DFT results

YHf2N3 (space group P-3m1) was studied in Ziman's formula (on r²SCAN's electron-phonon coupling, with PBEsol's spin-orbit correction), where its rise of the phonon-limited resistivity with temperature at 300 K in r2SCAN, with any correction for spin-orbit coupling equals 0.434 % per K.
Within Ziman's formula (on r²SCAN's electron-phonon coupling, with PBEsol's spin-orbit correction), tetragonal Zr₂CuSb₃ (space group P4̄m2, #115) is found to have a rise of the phonon-limited resistivity with temperature at 300 K in r2SCAN, with any correction for spin-orbit coupling of 0.353 % per K.
Within Ziman's formula (on r²SCAN's electron-phonon coupling, with PBEsol's spin-orbit correction), LiZr3Te6 (space group P-3m1) is found to have a rise of the phonon-limited resistivity with temperature at 300 K in r2SCAN, with any correction for spin-orbit coupling of 0.343 % per K.
trigonal HfTaN (space group P3̄m1, #164) (spin-orbit: if heavy) was studied in Ziman's formula (on r²SCAN's electron-phonon coupling, with PBEsol's spin-orbit correction), where its rise of the phonon-limited resistivity with temperature at 300 K in r2SCAN, with any correction for spin-orbit coupling equals 0.399 % per K.
cubic Sc₃TlO (space group Pm3̄m, #221) was studied in Ziman's formula (on r²SCAN's electron-phonon coupling, with PBEsol's spin-orbit correction), where its rise of the phonon-limited resistivity with temperature at 300 K in r2SCAN, with any correction for spin-orbit coupling equals 0.393 % per K.
rhombohedral W₇Cr (space group R3̄m, #166) was studied in Ziman's formula (on r²SCAN's electron-phonon coupling, with PBEsol's spin-orbit correction), where its rise of the phonon-limited resistivity with temperature at 300 K in r2SCAN, with any correction for spin-orbit coupling equals 0.375 % per K.
orthorhombic Y₂CuSn₆ (space group Cmmm, #65) was studied in Ziman's formula (on r²SCAN's electron-phonon coupling, with PBEsol's spin-orbit correction), where its rise of the phonon-limited resistivity with temperature at 300 K in r2SCAN, with any correction for spin-orbit coupling equals 0.348 % per K.
Within Ziman's formula (on r²SCAN's electron-phonon coupling, with PBEsol's spin-orbit correction), orthorhombic NbIrSi (space group Pnma, #62) is found to have a rise of the phonon-limited resistivity with temperature at 300 K in r2SCAN, with any correction for spin-orbit coupling of 0.377 % per K.
Within Ziman's formula (on r²SCAN's electron-phonon coupling, with PBEsol's spin-orbit correction), rhombohedral Hf₂Mo₂C₃ (space group R3̄m, #166) (spin-orbit: if heavy) is found to have a rise of the phonon-limited resistivity with temperature at 300 K in r2SCAN, with any correction for spin-orbit coupling of 0.422 % per K.
InTe-II (spin-orbit: if heavy) was studied in Ziman's formula (on r²SCAN's electron-phonon coupling, with PBEsol's spin-orbit correction), where its rise of the phonon-limited resistivity with temperature at 300 K in r2SCAN, with any correction for spin-orbit coupling equals 0.340 % per K.
Within Ziman's formula (on r²SCAN's electron-phonon coupling, with PBEsol's spin-orbit correction), orthorhombic LaSnBi (space group Cmcm, #63) is found to have a rise of the phonon-limited resistivity with temperature at 300 K in r2SCAN, with any correction for spin-orbit coupling of 0.343 % per K.
Within Ziman's formula (on r²SCAN's electron-phonon coupling, with PBEsol's spin-orbit correction), tetragonal TaPd₉Sn₂ (space group P4/mmm, #123) is found to have a rise of the phonon-limited resistivity with temperature at 300 K in r2SCAN, with any correction for spin-orbit coupling of 0.353 % per K.
Within Ziman's formula (on r²SCAN's electron-phonon coupling, with PBEsol's spin-orbit correction), hexagonal Sc₃IrAl₃Ge₂ (space group P6̄2m, #189) (spin-orbit: if heavy) is found to have a rise of the phonon-limited resistivity with temperature at 300 K in r2SCAN, with any correction for spin-orbit coupling of 0.380 % per K.
Within Ziman's formula (on r²SCAN's electron-phonon coupling, with PBEsol's spin-orbit correction), HfTi2C (space group Cmmm) is found to have a rise of the phonon-limited resistivity with temperature at 300 K in r2SCAN, with any correction for spin-orbit coupling of 0.407 % per K.
orthorhombic Ta₃W₂Os (space group Cmmm, #65) was studied in Ziman's formula (on r²SCAN's electron-phonon coupling, with PBEsol's spin-orbit correction), where its rise of the phonon-limited resistivity with temperature at 300 K in r2SCAN, with any correction for spin-orbit coupling equals 0.364 % per K.
Within Ziman's formula (on r²SCAN's electron-phonon coupling, with PBEsol's spin-orbit correction), Sc3TaRu4 (space group Im-3m) (spin-orbit: if heavy) is found to have a rise of the phonon-limited resistivity with temperature at 300 K in r2SCAN, with any correction for spin-orbit coupling of 0.371 % per K.
Within Ziman's formula (on r²SCAN's electron-phonon coupling, with PBEsol's spin-orbit correction), tetragonal Ta₅Re₃ (space group P4/mmm, #123) is found to have a rise of the phonon-limited resistivity with temperature at 300 K in r2SCAN, with any correction for spin-orbit coupling of 0.365 % per K.
tetragonal Ti₂ReHg (space group P4/mmm, #123) was studied in Ziman's formula (on r²SCAN's electron-phonon coupling, with PBEsol's spin-orbit correction), where its rise of the phonon-limited resistivity with temperature at 300 K in r2SCAN, with any correction for spin-orbit coupling equals 0.368 % per K.
hexagonal TaRu₇ (space group P6̄m2, #187) was studied in Ziman's formula (on r²SCAN's electron-phonon coupling, with PBEsol's spin-orbit correction), where its rise of the phonon-limited resistivity with temperature at 300 K in r2SCAN, with any correction for spin-orbit coupling equals 0.371 % per K.
Within Ziman's formula (on r²SCAN's electron-phonon coupling, with PBEsol's spin-orbit correction), orthorhombic TaV₂C (space group Cmcm, #63) is found to have a rise of the phonon-limited resistivity with temperature at 300 K in r2SCAN, with any correction for spin-orbit coupling of 0.428 % per K.
Within Ziman's formula (on r²SCAN's electron-phonon coupling, with PBEsol's spin-orbit correction), tetragonal WAl (space group P4/nmm, #129) is found to have a rise of the phonon-limited resistivity with temperature at 300 K in r2SCAN, with any correction for spin-orbit coupling of 0.382 % per K.
orthorhombic PtSn₄ (space group Ccce, #68) was studied in Ziman's formula (on r²SCAN's electron-phonon coupling, with PBEsol's spin-orbit correction), where its rise of the phonon-limited resistivity with temperature at 300 K in r2SCAN, with any correction for spin-orbit coupling equals 0.345 % per K.
Within Ziman's formula (on r²SCAN's electron-phonon coupling, with PBEsol's spin-orbit correction), tetragonal LaIrSi₃ (space group I4mm, #107) is found to have a rise of the phonon-limited resistivity with temperature at 300 K in r2SCAN, with any correction for spin-orbit coupling of 0.391 % per K.
tetragonal WSi (space group P4/nmm, #129) was studied in Ziman's formula (on r²SCAN's electron-phonon coupling, with PBEsol's spin-orbit correction), where its rise of the phonon-limited resistivity with temperature at 300 K in r2SCAN, with any correction for spin-orbit coupling equals 0.392 % per K.